DFT results

1. substitutional F at the O site in low-density amorphous InGaZnO4 (ρ = 5.24 g/cm³), threefold O site in the pristine host, with Ga at 1.82 Å, Zn at 1.90 Å and In at 2.11 Å: HSE06 (remark: a learned potential made the glass; not checked against measurements; one site in one model) O vacancy filling energy relative to ½F2 (q = 0 empty, q = +1 filled, EF at the CBM, negative if exothermic) -4.09 eV, O vacancy filling energy relative to ½F2 (q = +2 empty, q = +1 filled, EF at the CBM, negative if exothermic) -5.05 eV
2. N vacancy near the Si3N4/polar-GaN interfaces, amorphous Si3N4 on GaN(0001) (Ga face), interface no. 1, 3.7 Å from the interface into the Si3N4, site with 3 Si nearest neighbours: TASK (remark: one site in one model; the defect moves or rebonds away from this site; includes a wider rearrangement of the stack; the same calculation in HSE06 missed its lab check) (+1/-1) charge transition level above the VBM of GaN 2.03 eV